Ba3Hf2MoO9 (#12) by r2SCAN+U => electrons per atom (filled shells, Ba 5p) 5.9, band centre from the valence band top (filled shells, Ba 5p) -11.89 eV, electrons per atom (filled shells, Hf 5d) 1.8, band centre from the valence band top (filled shells, Hf 5d) -4.17 eV, electrons per atom (filled shells, Mo 4d) 3.7, band centre from the valence band top (filled shells, Mo 4d) -3.73 eV
TiPd3In (C2/c) by r2SCAN meta-GGA => formation energy -0.61 eV per atom
K3Cd2Cl2F5 (#139) by r2SCAN meta-GGA => energy above hull 8 meV/atom, cohesive energy 3.48 eV/atom, density 3.56 g/cm³
MnPdP (P-62m) by r2SCAN meta-GGA => magnetic moment 0.00 μB per atom